crystal	functional	result
cubic GaSb (110)/orthorhombic Ca2Si (011) stack	r²SCAN+rVV10	work of separation 1.19 J/m²; shortest distance across 2.38 Å; interface dipole 1.64 eV
GaAs/Al0.125Ga0.875As0.5625P0.4375 heterojunction, pseudomorphic on GaAs(001)	HSE06 with spin–orbit coupling	electron barrier from the first layer into the second 0.276 eV; hole barrier from the first layer into the second 0.199 eV; calculated first layer's gap 1.30 eV; calculated second layer's gap 1.78 eV